Calculated properties

tetragonal MgFeCrO4 [#91] by r2SCAN+U => density ρ 4.51 g/cc, energy relative to competing phases -2 meV/atom
DyNiGe [Pnma] by r2SCAN meta-GGA => density ρ 9.31 g/cc, energy relative to competing phases -38 meV/atom, N(EF) 0.55 per eV per atom
orthorhombic Ba6Ge5N2 [#59] by r2SCAN meta-GGA => density ρ 5.27 g/cc, energy relative to competing phases -3 meV/atom, energy of cohesion 3.91 eV per atom, N(EF) 0.19 per eV per atom
orthorhombic Ba3Cd2In3 [#63] by r2SCAN+rVV10 => density ρ 6.04 g/cc, energy relative to competing phases 38 meV/atom, energy of cohesion 2.67 eV per atom, N(EF) 0.78 per eV per atom
BeSnP2 [I-42d] by r2SCAN meta-GGA => density ρ 3.96 g/cc, energy relative to competing phases 5 meV/atom, energy of cohesion 3.75 eV per atom
tetragonal K2MnV2O7 [#113] by r2SCAN+U => density ρ 2.81 g/cc, energy relative to competing phases -13 meV/atom
VMoB2 [Amm2] by r2SCAN+rVV10 => density ρ 7.27 g/cc, energy relative to competing phases -10 meV/atom, energy of cohesion 6.61 eV per atom, N(EF) 0.44 per eV per atom
CaTi2O5 [Pmmn] by r2SCAN meta-GGA => density ρ 3.50 g/cc, energy relative to competing phases 24 meV/atom, energy of cohesion 6.58 eV per atom
tetragonal TcAlSi [#107] by r2SCAN meta-GGA => density ρ 6.34 g/cc, energy relative to competing phases 12 meV/atom, energy of cohesion 5.51 eV per atom
rhombohedral CdSbO3 [#146] by r2SCAN+rVV10 => density ρ 7.02 g/cc, energy of cohesion 3.94 eV per atom
monoclinic Hf2Zr2Co2In5 [#10] by r2SCAN meta-GGA => density ρ 9.27 g/cc, energy relative to competing phases 23 meV/atom, energy of cohesion 4.50 eV per atom, N(EF) 0.31 per eV per atom
ScGa3N4 [Cm] by r2SCAN meta-GGA => density ρ 5.30 g/cc, energy relative to competing phases 136 meV/atom
orthorhombic MgIn2O4 (magnesium indium oxide) [#74] by r2SCAN meta-GGA => density ρ 6.03 g/cc, energy relative to competing phases 33 meV/atom, energy of cohesion 4.68 eV per atom
monoclinic MgNiGa2Cr2O8 [#5] by r2SCAN+U => density ρ 5.33 g/cc, energy relative to competing phases -1 meV/atom
hexagonal Nb5N6 [#193] by r2SCAN meta-GGA => density ρ 7.45 g/cc, energy relative to competing phases -33 meV/atom, energy of cohesion 6.82 eV per atom, N(EF) 0.41 per eV per atom
cubic HeSc32N32 [#215], NM calculation by r2SCAN meta-GGA => density ρ 4.28 g/cc, energy of cohesion 6.44 eV per atom
Nb3W5 [R3m] by r2SCAN meta-GGA => density ρ 15.05 g/cc, energy relative to competing phases -1 meV/atom, energy of cohesion 7.45 eV per atom, N(EF) 0.44 per eV per atom
tetragonal LuBi2O4Br [#123] by r2SCAN meta-GGA => density ρ 8.94 g/cc, energy relative to competing phases -49 meV/atom, energy of cohesion 4.85 eV per atom
CaTa2Ru3 [P4/mmm] by r2SCAN meta-GGA => density ρ 11.38 g/cc, energy relative to competing phases -5 meV/atom, energy of cohesion 6.49 eV per atom, N(EF) 0.28 per eV per atom
trigonal Ba24MnZr5O36 [#147] by r2SCAN meta-GGA => density ρ 6.07 g/cc, energy relative to competing phases 51 meV/atom, energy of cohesion 5.80 eV per atom
Ca3PdAs2 [Pnma] by r2SCAN+rVV10 => density ρ 4.39 g/cc, energy relative to competing phases -7 meV/atom, energy of cohesion 4.09 eV per atom
pyrochlore Pb2Ir2O7 by r2SCAN meta-GGA => density ρ 11.16 g/cc, energy relative to competing phases -25 meV/atom, energy of cohesion 4.72 eV per atom
orthorhombic Sm4O4Se3 [#38] by r2SCAN+rVV10 => density ρ 7.15 g/cc, energy relative to competing phases -17 meV/atom [measured: Sm4O4Se3 (phase not stated): density = 7.08 g/cm³ (directly measured density)]
orthorhombic Sr2Ag5Sn3 [#72] by r2SCAN meta-GGA => density ρ 7.14 g/cc, energy relative to competing phases 45 meV/atom, energy of cohesion 3.09 eV per atom, N(EF) 0.36 per eV per atom
orthorhombic CsPbIBr2 (cesium lead iodide dibromide) [#62] by r2SCAN+rVV10 => density ρ 5.27 g/cc, energy relative to competing phases 14 meV/atom, energy of cohesion 3.04 eV per atom
monoclinic AlCrO3 [#11] by r2SCAN meta-GGA => density ρ 3.95 g/cc, energy relative to competing phases 90 meV/atom, energy of cohesion 5.90 eV per atom
monoclinic ScTa5C5 [#8] by r2SCAN meta-GGA => density ρ 12.53 g/cc, energy relative to competing phases -20 meV/atom, energy of cohesion 8.24 eV per atom, N(EF) 0.15 per eV per atom
rhombohedral La2NF [#166] by r2SCAN meta-GGA => density ρ 7.04 g/cc, energy relative to competing phases 60 meV/atom, energy of cohesion 5.66 eV per atom, N(EF) 0.31 per eV per atom
trigonal Li2ZrBr6 [#162] by r2SCAN+rVV10 => density ρ 4.06 g/cc, energy relative to competing phases -23 meV/atom, energy of cohesion 3.69 eV per atom
trigonal YCuTe2 [#156] by r2SCAN+rVV10 => density ρ 6.10 g/cc, energy of cohesion 4.42 eV per atom
tetragonal Ta5Ge3 [#140] by r2SCAN meta-GGA => density ρ 14.13 g/cc, energy relative to competing phases -52 meV/atom, energy of cohesion 6.80 eV per atom, N(EF) 0.37 per eV per atom
Cd4BeS5 [I-4] by r2SCAN meta-GGA => density ρ 4.54 g/cc, energy relative to competing phases 25 meV/atom, energy of cohesion 3.14 eV per atom